Simulation summary

MgZnSn2O6 (R3) by PBE => electron effective mass 0.21 mₑ